DFT results

Task: estimate the PBE result for the CaGa2GeTe (11-20) surface in #186 (8.5-Å-thick slab).
Answer: IP 4.00 eV